| Crystal | Case | Method | Remark | Result |
|---|---|---|---|---|
| pair of neutral Si and Pb atoms in vacuum | lowest state found, head-on (180° c.m. scattering), c.m. energies | scalar-relativistic CCSD(T) | not checked against measurements | r_min at 300 eV 0.837 Å |
| pair of neutral Br and Kr atoms in vacuum | lowest state found, head-on (180° c.m. scattering), c.m. energies | scalar-relativistic MP2 | not checked against measurements | r_min at 1000 eV 0.619 Å |
| pair of neutral H and Zn atoms in vacuum | lowest state found, head-on (180° c.m. scattering), c.m. energies | scalar-relativistic ωB97M-V | not checked against measurements | r_min at 1000 eV 0.1608 Å; r_min at 3000 eV 0.0813 Å |
| pair of neutral Rb and La atoms in vacuum | lowest state found, head-on (180° c.m. scattering), c.m. energies | scalar-relativistic PBE0 | not checked against measurements | r_min at 1000 eV 0.699 Å; r_min at 3000 eV 0.4951 Å |
| an isolated pair of neutral In and Sn atoms | lowest electronic state found, head-on collision, by centre-of-mass energy | scalar-relativistic Hartree-Fock | not checked against measurements | r_min at 1000 eV 0.727 Å; r_min at 3000 eV 0.525 Å |
| pair of neutral Ni and Sb atoms in vacuum | lowest state found, head-on (180° c.m. scattering), c.m. energies | scalar-relativistic r2SCAN | not checked against measurements | r_min at 1 eV 1.821 Å; r_min at 3 eV 1.728 Å; r_min at 10 eV 1.560 Å; r_min at 30 eV 1.347 Å; r_min at 100 eV 1.095 Å; r_min at 300 eV 0.864 Å |
| pair of neutral Sc and Ti atoms in vacuum | lowest state found, head-on (180° c.m. scattering), c.m. energies | scalar-relativistic PBE0 | not checked against measurements | r_min at 1000 eV 0.4856 Å; r_min at 3000 eV 0.3246 Å |
| pair of neutral O and Sr atoms in vacuum | lowest state found, head-on (180° c.m. scattering), c.m. energies | scalar-relativistic r2SCAN | not checked against measurements | r_min at 1 eV 1.418 Å; r_min at 3 eV 1.363 Å; r_min at 10 eV 1.235 Å; r_min at 30 eV 1.059 Å; r_min at 100 eV 0.844 Å; r_min at 300 eV 0.643 Å |